crystal, space group, system, theory, remark, result
ordered In0.5Ga0.5As0.5Sb0.5, R3m, "+3% (10-10) biaxial strain, out-of-plane dimension fixed", DFT (PBE), doubtful: it includes the strain energy of another functional's geometry, energy relative to the unstrained cell -8.972 meV/atom
ordered W0.5Mo0.5S2, R3m, "+3% (0001) biaxial strain, out-of-plane dimension fixed", PET-OMat-S+D3(BJ) (machine-learned potential), -, "energy relative to the unstrained cell 26.16 meV/atom; mean in-plane stress, positive in tension 7.585 GPa"
ordered In1.5Ga0.5S3, R3, "+3% (0001) biaxial strain, out-of-plane dimension fixed", MACE-MPA-0 (machine-learned potential), -, "energy relative to the unstrained cell 21.56 meV/atom; mean in-plane stress, positive in tension 4.940 GPa"
ordered Ga0.75Al0.25P0.25As0.75, R3m, "+2% (0001) biaxial strain, out-of-plane dimension fixed", GFN1-xTB (tight binding), -, "energy relative to the unstrained cell 8.044 meV/atom; mean in-plane stress, positive in tension 2.675 GPa"
chalcopyrite CuInSe2, I-42d, +1% uniaxial strain along [001], DFT (PBE), -, energy relative to the unstrained cell 0.185 meV/atom
TiNiSi-type MnNiGe, -, under uniaxial strain of +1.2% in the [010] direction, PET-OMat-S (machine-learned potential), -, "energy relative to the unstrained cell 0.465 meV/atom; uniaxial stress, positive in tension 0.974 GPa"
Mn6IrPd, P-6m2, under uniaxial strain of -0.8% in the [0001] direction, PET-OMAD-S (machine-learned potential), -, "energy relative to the unstrained cell 0.965 meV/atom; uniaxial stress, positive in tension -3.391 GPa"
Mn3Ga, Pm-3n, under uniaxial strain of +0.5% in the [111] direction, PET-OMat-S (machine-learned potential), -, "energy relative to the unstrained cell 0.204 meV/atom; uniaxial stress, positive in tension 1.147 GPa"